First-principles data

Within HSE06 on r2SCAN geometries, a Ga atom (bonded to 6 O; to 5 O without the defect; 2.49 Å from the defect) at interstitial H (charge -1; as a hydroxyl; nearest metals Ga at 2.4 Å, Ga at 2.5 Å, Zn at 2.5 Å, Zn at 2.7 Å and In at 2.9 Å) in amorphous InGaZnO4 of low density (5.53 g/cm³) (remark: such values missed their lab check; a learned potential made the glass; metals trap two of the electrons, and in HSE06 such forms are almost never as stable as charge +1; includes a lasting rearrangement of the glass) is found to have a quadrupole coupling C_Q of ⁷¹Ga of 18.0 MHz.